Relaxed structures from a DFT study of Ga on As's site at the As core of the perfect 60° dislocation in GaAs (F-43m)

They can include metastable forms and reference structures, such as a clean host or a free molecule. Learned potentials proposed many of the starting structures, and made any amorphous part.

The defect in the dipole's cell (As287Ga289), relaxed in r2SCAN:
576
Lattice="18.9511 -19.7375 -0.8986 22.6495 19.7375 0.508 0 0 16.0337" pbc="T T T"
As 24.829 -0.437 -0.225
As 23.022 -3.717 0.017
Ga 18.341 -2.878 -0.001
Ga 25.326 -2.876 0.02
Ga 23.188 -6.182 0.149
As 16.102 -3.747 0.082
As 20.63 -16.864 0.212
Ga 23.013 -16.042 0.234
As 23.196 -13.575 0.25
As 25.618 -10.31 0.246
Ga 20.933 -9.458 0.23
As 20.879 -6.997 0.167
As 27.961 -6.935 0.216
Ga 16.271 -6.188 0.22
As 30.336 -3.442 0.193
Ga 16.117 -16.033 0.267
As 16.276 -13.579 0.325
Ga 25.575 -12.814 0.292
Ga 18.582 -12.742 0.27
As 18.626 -10.285 0.268
Ga 27.96 -9.459 0.287
Ga 30.301 -6.001 0.279
Ga 14.072 -9.473 0.381
As 14.013 -7.05 0.38
Ga 11.653 -3.004 0.384
As 11.106 -0.64 0.364
As 11.786 -10.279 0.504
Ga 32.872 -2.74 0.495
Ga 9.473 -6.365 0.605
As 7.162 -7.041 0.711
As 9.478 -3.974 0.712
As 40.413 -0.436 0.661
As 33.497 -0.317 0.737
Ga 35.907 0.448 0.692
Ga 5.132 -2.889 0.847
As 36.456 2.872 0.835
Ga 7.945 0.336 0.862
As 5.61 -0.467 1.048
Ga 1.182 0.442 1.047
Ga 32.139 3.974 1.006
Ga 34.446 7.051 0.957
As 29.904 3.114 1.143
As 32.134 6.364 1.056
Ga 27.566 7.08 1.237
Ga 29.816 10.285 1.155
Ga 8.948 2.737 1.282
Ga 11.36 3.394 1.302
As 11.363 5.981 1.287
Ga 13.664 6.932 1.345
As 13.672 9.451 1.288
As 27.525 9.501 1.251
Ga 22.974 10.279 1.348
Ga 25.321 13.58 1.329
Ga 25.452 3.744 1.413
As 18.416 6.154 1.416
As 25.32 6.19 1.352
Ga 20.718 6.983 1.406
As 20.672 9.444 1.377
Ga 16.01 10.278 1.354
As 23.02 12.734 1.375
As 16.066 12.765 1.357
Ga 18.424 13.561 1.396
As 25.473 16.028 1.405
As 16.276 2.841 1.478
As 23.22 2.859 1.508
Ga 18.572 3.687 1.501
As 18.616 16.025 1.456
Ga 20.988 16.866 1.461
As 14.446 -0.53 1.561
Ga 16.681 0.392 1.67
Ga 23.627 0.419 1.736
As 21.372 -0.443 1.755
As 28.278 -0.36 1.774
As 19.524 -3.718 2.026
Ga 21.801 -2.885 1.99
As 26.608 -3.663 2.069
Ga 14.936 -2.916 2.067
Ga 28.951 -2.774 2.125
Ga 30.269 0.907 2.066
Ga 19.527 -16.025 2.227
As 22.099 -10.276 2.236
Ga 24.433 -9.471 2.238
As 17.425 -7.011 2.224
As 24.396 -6.991 2.169
Ga 19.705 -6.173 2.161
Ga 26.721 -6.146 2.195
As 17.191 -16.882 2.258
As 19.712 -13.567 2.266
Ga 15.184 -12.725 2.343
Ga 22.046 -12.743 2.252
As 29.127 -10.325 2.311
Ga 17.488 -9.457 2.276
As 31.479 -6.888 2.315
As 15.203 -10.29 2.369
Ga 12.873 -6.249 2.399
As 12.749 -3.835 2.376
Ga 10.64 -9.508 2.53
Ga 33.854 -6.121 2.457
As 34.012 -3.635 2.506
As 10.614 -7.105 2.584
Ga 36.446 -2.86 2.568
Ga 6.081 -6.185 2.736
Ga 8.462 -2.995 2.708
As 36.962 -0.429 2.685
Ga 39.343 0.423 2.676
As 6.173 -3.742 2.829
Ga 32.57 0.734 2.786
Ga 35.461 3.795 2.86
As 35.541 6.218 2.939
As 9.076 -0.563 3.008
As 2.258 -0.415 3.043
As 33.171 3.09 2.979
Ga 4.63 0.456 3.085
As 5.194 2.866 3.135
Ga 7.681 3.607 3.148
Ga 30.999 7.123 3.083
As 30.967 9.526 3.138
Ga 28.763 3.91 3.164
As 7.765 6.112 3.223
As 28.722 6.318 3.224
Ga 10.152 6.879 3.245
As 12.73 2.734 3.341
As 24.12 9.463 3.344
Ga 12.493 10.317 3.268
Ga 26.4 10.317 3.272
As 26.432 12.756 3.316
As 26.603 2.915 3.423
As 14.899 6.13 3.37
As 21.893 6.163 3.415
Ga 17.219 6.972 3.408
Ga 24.169 7.012 3.361
As 17.188 9.449 3.367
Ga 19.514 10.268 3.382
As 19.572 12.733 3.397
Ga 21.899 13.567 3.39
Ga 24.423 16.891 3.433
Ga 13.193 0.284 3.465
As 19.782 2.859 3.53
Ga 15.029 3.646 3.453
Ga 22.052 3.706 3.498
As 22.09 16.025 3.455
As 17.909 -0.443 3.722
Ga 20.169 0.411 3.718
Ga 27.048 0.497 3.725
As 24.83 -0.436 3.783
As 23.022 -3.715 4.025
Ga 18.342 -2.877 4.007
Ga 25.327 -2.874 4.028
As 16.104 -3.747 4.088
As 20.625 -16.861 4.228
Ga 23.004 -16.03 4.222
Ga 20.934 -9.457 4.237
As 20.88 -6.996 4.175
As 27.963 -6.924 4.226
Ga 16.273 -6.188 4.227
Ga 23.188 -6.18 4.157
As 30.338 -3.437 4.202
Ga 16.118 -16.032 4.276
As 16.277 -13.578 4.333
As 23.194 -13.562 4.26
Ga 25.558 -12.755 4.297
Ga 18.583 -12.741 4.276
As 18.628 -10.285 4.276
As 25.61 -10.268 4.266
Ga 27.96 -9.445 4.294
Ga 30.302 -5.994 4.288
Ga 14.073 -9.471 4.386
As 14.015 -7.049 4.384
Ga 11.648 -2.975 4.391
As 11.148 -0.594 4.365
As 11.787 -10.277 4.508
Ga 32.873 -2.738 4.504
Ga 9.461 -6.31 4.59
As 7.163 -7.029 4.718
As 9.453 -3.906 4.696
As 40.416 -0.435 4.671
As 33.498 -0.315 4.746
Ga 35.907 0.449 4.7
As 36.456 2.872 4.844
Ga 5.174 -2.842 4.867
Ga 32.139 3.975 5.014
Ga 34.446 7.052 4.963
As 5.731 -0.432 5.065
Ga 1.186 0.443 5.054
Ga 8.159 0.399 5.055
As 29.904 3.115 5.15
As 32.134 6.365 5.063
As 8.831 2.794 5.213
Ga 27.568 7.084 5.245
Ga 29.819 10.296 5.161
Ga 11.378 3.453 5.296
As 11.328 6.004 5.28
Ga 13.662 6.922 5.348
As 13.664 9.445 5.294
As 27.528 9.506 5.259
Ga 25.334 13.595 5.339
Ga 25.453 3.746 5.422
As 18.42 6.156 5.424
As 25.321 6.192 5.36
Ga 20.722 6.986 5.415
As 20.676 9.448 5.385
Ga 16.006 10.273 5.362
Ga 22.979 10.286 5.357
As 23.031 12.742 5.383
As 16.065 12.762 5.366
Ga 18.423 13.559 5.405
As 25.507 16.046 5.415
As 16.285 2.841 5.493
As 23.221 2.86 5.517
Ga 18.58 3.691 5.515
As 18.616 16.024 5.465
Ga 20.989 16.866 5.471
As 14.468 -0.53 5.57
Ga 16.699 0.394 5.685
Ga 23.628 0.42 5.745
As 21.374 -0.444 5.764
As 28.277 -0.359 5.782
As 19.526 -3.718 6.034
Ga 21.803 -2.887 6.001
As 26.609 -3.661 6.079
Ga 14.937 -2.921 6.074
Ga 28.952 -2.773 6.134
Ga 30.268 0.908 6.073
Ga 19.521 -16.022 6.235
As 22.097 -10.271 6.248
As 17.425 -7.011 6.232
As 24.393 -6.978 6.185
Ga 19.706 -6.173 6.17
Ga 26.722 -6.142 6.206
As 17.187 -16.881 6.269
As 19.709 -13.564 6.276
Ga 22.042 -12.737 6.258
As 29.124 -10.322 6.319
Ga 17.489 -9.457 6.283
Ga 24.426 -9.452 6.256
As 31.478 -6.89 6.323
Ga 15.184 -12.723 6.35
As 15.203 -10.289 6.376
Ga 12.873 -6.248 6.4
As 12.746 -3.834 6.376
Ga 10.635 -9.493 6.523
Ga 33.853 -6.122 6.465
As 34.011 -3.636 6.514
As 10.606 -7.086 6.567
Ga 36.446 -2.86 6.576
As 36.962 -0.429 6.693
Ga 39.343 0.423 6.683
Ga 6.072 -6.2 6.751
As 6.154 -3.77 6.846
Ga 8.451 -3.071 6.772
Ga 32.568 0.735 6.793
Ga 35.459 3.796 6.867
As 35.541 6.219 6.945
As 2.275 -0.414 7.044
As 33.17 3.091 6.986
As 9.045 -0.711 7.073
Ga 4.659 0.44 7.069
As 5.204 2.867 7.12
Ga 31 7.125 7.09
As 30.967 9.529 7.143
Ga 7.657 3.629 7.197
Ga 28.765 3.91 7.172
As 7.764 6.117 7.208
As 28.723 6.318 7.231
As 12.688 2.714 7.342
Ga 10.148 6.885 7.262
Ga 12.492 10.315 7.277
Ga 26.397 10.311 7.281
As 26.426 12.746 7.327
As 26.605 2.914 7.431
Ga 15.009 3.639 7.449
As 14.891 6.124 7.376
As 21.892 6.161 7.424
Ga 17.217 6.967 7.414
Ga 24.168 7.01 7.369
As 17.185 9.445 7.375
As 24.117 9.459 7.353
Ga 19.513 10.266 7.39
As 19.573 12.732 7.405
Ga 21.901 13.567 7.397
Ga 24.433 16.893 7.436
Ga 13.166 0.253 7.45
As 19.785 2.857 7.541
Ga 22.054 3.705 7.507
As 22.097 16.025 7.461
As 17.914 -0.446 7.735
Ga 20.173 0.409 7.729
Ga 27.048 0.497 7.734
As 24.83 -0.437 7.793
As 23.023 -3.716 8.039
Ga 18.343 -2.88 8.015
Ga 25.327 -2.875 8.039
As 16.104 -3.751 8.095
As 20.636 -16.861 8.226
Ga 23.019 -16.032 8.223
Ga 20.933 -9.456 8.248
As 20.879 -6.995 8.186
As 27.962 -6.929 8.236
Ga 16.271 -6.19 8.234
Ga 23.188 -6.181 8.175
As 30.336 -3.44 8.21
Ga 16.11 -16.03 8.282
As 16.275 -13.576 8.342
As 23.192 -13.565 8.265
Ga 25.557 -12.771 8.303
Ga 18.581 -12.738 8.285
As 18.626 -10.283 8.286
As 25.612 -10.282 8.272
Ga 27.96 -9.45 8.306
Ga 30.301 -5.998 8.297
Ga 14.071 -9.471 8.392
As 14.012 -7.049 8.388
Ga 11.647 -3.015 8.408
As 11.136 -0.642 8.366
As 11.783 -10.271 8.506
Ga 32.871 -2.739 8.511
Ga 9.473 -6.365 8.612
As 7.162 -7.047 8.727
As 9.472 -3.985 8.721
As 40.421 -0.436 8.674
Ga 35.903 0.449 8.707
As 33.494 -0.316 8.754
Ga 5.165 -2.856 8.878
As 36.45 2.873 8.852
Ga 32.138 3.975 9.022
Ga 34.443 7.058 8.966
As 5.709 -0.442 9.078
Ga 8.135 0.337 9.067
Ga 1.195 0.441 9.053
As 32.133 6.365 9.07
As 8.832 2.74 9.189
As 29.904 3.113 9.158
Ga 29.815 10.284 9.171
Ga 11.375 3.449 9.309
As 11.325 5.997 9.29
Ga 27.566 7.078 9.254
As 13.662 9.441 9.303
As 27.525 9.497 9.268
Ga 25.33 13.59 9.348
Ga 25.455 3.743 9.43
As 18.415 6.152 9.432
As 25.32 6.188 9.369
Ga 13.662 6.918 9.358
Ga 20.719 6.983 9.423
As 20.673 9.444 9.394
Ga 16.005 10.269 9.371
Ga 22.976 10.282 9.365
As 23.027 12.739 9.392
As 16.064 12.759 9.373
Ga 18.423 13.557 9.412
As 25.499 16.041 9.426
As 16.269 2.835 9.493
As 23.224 2.858 9.524
Ga 18.57 3.686 9.517
As 18.617 16.022 9.471
Ga 20.992 16.865 9.475
As 14.455 -0.539 9.569
Ga 16.687 0.387 9.689
As 21.374 -0.445 9.775
As 28.277 -0.362 9.79
Ga 23.628 0.418 9.754
As 19.525 -3.719 10.043
Ga 21.801 -2.886 10.01
As 26.608 -3.667 10.088
Ga 14.938 -2.927 10.082
Ga 28.95 -2.777 10.143
Ga 30.268 0.906 10.082
Ga 19.52 -16.021 10.232
As 17.422 -7.011 10.241
As 24.397 -6.999 10.198
Ga 19.703 -6.174 10.18
Ga 26.721 -6.15 10.217
As 17.186 -16.881 10.271
As 19.71 -13.565 10.283
Ga 22.045 -12.741 10.269
As 22.097 -10.276 10.258
As 29.123 -10.334 10.33
Ga 17.485 -9.457 10.293
Ga 24.435 -9.483 10.274
As 31.476 -6.895 10.332
Ga 15.181 -12.723 10.359
As 15.199 -10.288 10.384
Ga 12.874 -6.261 10.413
As 12.752 -3.849 10.392
Ga 10.642 -9.519 10.54
Ga 33.852 -6.125 10.473
As 34.009 -3.638 10.521
As 10.617 -7.122 10.588
Ga 36.444 -2.862 10.581
As 36.959 -0.43 10.698
Ga 39.338 0.423 10.683
Ga 6.071 -6.211 10.755
Ga 8.459 -3.11 10.77
Ga 32.568 0.735 10.803
As 6.155 -3.783 10.852
Ga 35.457 3.8 10.875
As 33.169 3.092 10.996
As 35.537 6.224 10.951
As 9.054 -0.752 11.068
As 2.26 -0.418 11.053
Ga 4.64 0.426 11.08
As 5.194 2.852 11.126
Ga 30.998 7.119 11.099
Ga 7.644 3.6 11.174
Ga 28.764 3.906 11.181
As 7.769 6.088 11.214
As 28.721 6.313 11.24
As 30.967 9.52 11.152
As 12.687 2.702 11.349
Ga 10.151 6.871 11.28
Ga 12.49 10.309 11.288
Ga 26.395 10.305 11.288
As 26.424 12.74 11.334
As 26.603 2.912 11.44
As 14.888 6.119 11.386
As 21.89 6.159 11.431
Ga 17.215 6.964 11.423
Ga 24.167 7.007 11.376
As 17.183 9.442 11.384
As 24.115 9.456 11.361
Ga 19.51 10.263 11.398
As 19.569 12.729 11.413
Ga 21.897 13.564 11.405
Ga 24.423 16.887 11.445
Ga 13.164 0.236 11.458
As 19.784 2.856 11.542
Ga 15.007 3.634 11.456
Ga 22.054 3.703 11.511
As 22.089 16.022 11.469
As 17.905 -0.447 11.743
Ga 20.166 0.408 11.736
Ga 27.048 0.495 11.742
As 24.83 -0.439 11.802
As 23.021 -3.717 12.045
Ga 18.342 -2.881 12.023
Ga 25.326 -2.877 12.046
As 16.104 -3.751 12.105
As 20.615 -16.866 12.229
Ga 22.989 -16.037 12.215
As 20.878 -6.997 12.194
As 27.96 -6.941 12.245
Ga 16.271 -6.191 12.245
Ga 23.187 -6.183 12.179
As 30.335 -3.444 12.218
Ga 16.116 -16.032 12.291
As 16.274 -13.577 12.349
As 23.19 -13.577 12.279
Ga 25.576 -12.847 12.34
Ga 18.58 -12.74 12.294
As 18.624 -10.285 12.293
As 25.621 -10.331 12.295
Ga 20.931 -9.459 12.258
Ga 27.959 -9.468 12.321
Ga 30.299 -6.005 12.306
Ga 14.071 -9.475 12.404
As 14.013 -7.054 12.402
Ga 11.647 -3.021 12.418
As 11.136 -0.651 12.38
As 11.786 -10.281 12.526
Ga 32.872 -2.74 12.52
Ga 9.476 -6.384 12.622
As 7.161 -7.054 12.734
As 9.476 -4.005 12.726
As 40.403 -0.437 12.679
Ga 35.907 0.45 12.715
As 33.497 -0.317 12.762
Ga 5.159 -2.865 12.878
As 36.454 2.875 12.859
Ga 8.133 0.298 13.042
Ga 32.137 3.974 13.032
Ga 34.445 7.051 12.981
As 5.696 -0.454 13.085
Ga 1.167 0.439 13.053
As 32.133 6.363 13.081
As 8.84 2.695 13.156
As 29.903 3.113 13.169
Ga 29.815 10.277 13.179
Ga 11.403 3.436 13.336
As 11.326 5.985 13.305
Ga 27.565 7.075 13.262
As 13.661 9.436 13.312
As 27.523 9.494 13.275
Ga 25.452 3.741 13.438
As 18.416 6.152 13.44
As 25.318 6.186 13.377
Ga 13.662 6.913 13.372
Ga 20.719 6.982 13.431
As 20.673 9.444 13.402
Ga 16.003 10.267 13.381
Ga 22.975 10.28 13.373
As 23.024 12.737 13.399
As 16.061 12.757 13.382
Ga 18.42 13.556 13.42
Ga 25.327 13.585 13.354
As 25.494 16.035 13.432
As 16.285 2.836 13.492
As 23.219 2.857 13.533
Ga 18.579 3.686 13.519
As 18.611 16.021 13.479
Ga 20.982 16.862 13.481
As 14.445 -0.538 13.589
Ga 16.68 0.387 13.698
As 21.371 -0.445 13.781
As 28.278 -0.362 13.799
Ga 23.626 0.418 13.761
Ga 21.8 -2.887 14.017
As 19.524 -3.719 14.052
As 26.608 -3.666 14.095
Ga 14.938 -2.922 14.089
Ga 30.269 0.905 14.091
Ga 19.526 -16.024 14.25
As 24.396 -6.995 14.198
Ga 19.703 -6.173 14.188
Ga 26.721 -6.149 14.222
Ga 28.95 -2.777 14.151
As 17.19 -16.882 14.282
As 19.709 -13.567 14.291
Ga 22.043 -12.747 14.283
As 29.119 -10.356 14.341
As 22.097 -10.28 14.264
Ga 17.486 -9.457 14.302
Ga 24.433 -9.477 14.271
As 17.423 -7.011 14.251
As 31.474 -6.9 14.34
Ga 15.183 -12.724 14.369
As 15.2 -10.29 14.395
Ga 12.874 -6.261 14.424
As 12.755 -3.85 14.401
Ga 33.85 -6.127 14.482
As 34.009 -3.639 14.53
Ga 10.641 -9.516 14.555
As 10.615 -7.116 14.607
Ga 36.444 -2.861 14.591
As 36.96 -0.429 14.708
Ga 39.342 0.423 14.699
Ga 6.068 -6.217 14.76
Ga 8.456 -3.138 14.767
Ga 32.57 0.734 14.811
As 6.148 -3.786 14.857
Ga 35.461 3.796 14.885
As 33.171 3.09 15.004
As 35.54 6.219 14.964
As 9.047 -0.773 15.06
As 2.218 -0.427 15.053
Ga 4.576 0.412 15.063
As 5.127 2.827 15.123
Ga 30.998 7.12 15.109
Ga 7.59 3.377 15.163
Ga 28.763 3.907 15.19
As 28.721 6.314 15.249
As 30.967 9.522 15.163
As 7.791 5.958 15.272
Ga 10.159 6.835 15.314
Ga 12.487 10.301 15.298
Ga 26.394 10.303 15.295
As 26.42 12.738 15.342
As 12.731 2.723 15.373
As 26.602 2.913 15.449
As 14.895 6.124 15.397
As 21.89 6.159 15.44
Ga 17.217 6.968 15.431
Ga 24.166 7.006 15.385
As 17.186 9.445 15.393
As 24.114 9.455 15.369
Ga 19.512 10.264 15.406
As 19.568 12.73 15.422
Ga 21.895 13.562 15.413
Ga 24.41 16.879 15.448
Ga 13.149 0.261 15.475
Ga 15.029 3.638 15.452
Ga 22.05 3.703 15.522
As 22.08 16.019 15.476
As 19.78 2.857 15.553
As 17.906 -0.445 15.749
Ga 20.166 0.41 15.743
Ga 27.048 0.496 15.75
